## zirconium titanium nitride ZrTiN (C2/m, No. 12), (001)-oriented surface, 4.9 Å thick film
vdW-DF-C09 results
calculated band gap: 0.00 eV

## lutetium copper oxide LuCuO₂ (R3̄m, No. 166)
AM05 results
calculated band gap: 2.37 eV

## Nb-Rh-Pt compound Nb₄RhPt₃ (P4/mmm, No. 123), (110)-oriented surface, 9.9 Å thick film
HSE06 results
calculated band gap: 0.00 eV

## AsB₃N₂ (I4̄m2, No. 119), (100)-oriented surface, 8.5 Å thick film
PBEsol+D3(BJ) results
calculated band gap: 0.00 eV

## Sc-Pt-Cu-Zn compound Sc₄Pt₂CuZn, (112̄0)-oriented film, ~9 Å slab cut parallel to {110} of the cubic parent structure, with Au occupying the outermost Cu sites
r2SCAN results
calculated band gap: 0.00 eV

## Pt-Ni-Ga compound Pt₄Ni₃Ga (I4/mmm, No. 139)
HSE12s results
calculated band gap: 0.00 eV

## Mg2GaAl2 (P2/m), (001) surface, 13.8 Å film
HSE06 results
calculated band gap: 0.00 eV

## CdSe₂Te₃Zn₄ (R3m, No. 160), (112̄0)-oriented surface, 4.2 Å thick film
HSE06 results
calculated band gap: 3.17 eV

## RbBrF6 (R-3m), (11-20) surface, 11.7 Å film
HSE06 results
calculated band gap: 5.22 eV

## thallium indium bromide Tl₄InBr₅ (I4/m, No. 87), (100)-oriented surface, 20.7 Å thick film
HSE06 results
calculated band gap: 2.83 eV

## zirconium iron silicide ZrFe₄Si₂ (P4₂/mnm, No. 136)
HISS results
calculated band gap: 0.00 eV

## trinickel aluminide (Pmmn, No. 59), (001)-oriented surface, 8.6 Å thick film
PBEsol results
calculated band gap: 0.00 eV
lab value: bulk Ni3Al (phase not stated): band gap = 0 eV (metallic, no gap)